PBE+U run on CrSeO5 in P4/n, No. 85 finished: formation energy = -1.4 eV/atom
r2SCAN meta-GGA run on VSnS4 in C2/m, No. 12 (remark: doubtful: it includes the strain energy of another functional's geometry) finished: formation energy = -0.7 eV/atom
SevenNet-l3i5 (machine-learned potential) run on TiZn2 in P63/mmc, No. 194 finished: formation energy = -0.2 eV/atom
DFT (PBE) run on LiSrLaHf3O9 in P3m1 (remark: doubtful) finished: formation energy = -3.3 eV/atom